Simulation summary

crystal	symmetry	measured	method	remark	net magnetic moment μ [Bohr magnetons per atom]
Sr2AlSbO5	No. 129	-	r²SCAN	-	0.00
YScF6	No. 26	-	r²SCAN	-	0.00
zinc blende BP	-	-	r²SCAN	-	0.00
(AsF3)(BF3)	No. 14	-	r2SCAN+rVV10	-	0.00
sulvanite Cu3NbTe4	No. 215	-	r2SCAN+rVV10	-	0.00
Zr18Ti5Mo3Co2	No. 187	-	r²SCAN	the magnetic order is undecided	0.21
ZrWS5	No. 11	-	r2SCAN+rVV10	-	0.00
Rb2LiSc3S6	No. 164	-	r2SCAN+rVV10	-	0.00
Ti2RhCu2Ge2Si2	No. 59	-	r²SCAN	-	0.00
SiPN3	No. 4	-	r2SCAN+rVV10	-	0.00
Cu4Fe2O5	No. 5	-	HSE06	-	0.00
ZnAl2SnO6	No. 14	-	r2SCAN+rVV10	-	0.00
Al2RuO5	No. 63	-	r²SCAN	-	0.00
IrZn2Sb	No. 14	-	r2SCAN+rVV10	-	0.00
Sr2HfO3	No. 71	-	r²SCAN	-	0.00
W3RhP2	No. 11	-	r2SCAN+rVV10	-	0.00
CoAlCrBSe6	No. 143	-	r2SCAN+rVV10	the magnetic order is undecided	0.30
MnAu4	No. 87	saturation moment per atom = 0.83 μB (Ni4Mo type, extrapolated to 0 K)	r²SCAN	-	0.87
NiHfSe4	No. 11	-	r2SCAN+rVV10	-	0.00
TiFeP	No. 62	-	r²SCAN	-	0.00
In3Ti2N5	No. 36	-	r²SCAN	-	0.00
BaBi2O5	Cmcm	-	r²SCAN	-	0.00
Cu2PSe4	I-42m	-	r2SCAN+rVV10	-	0.00
ThIrCu	No. 62	-	r²SCAN	-	0.00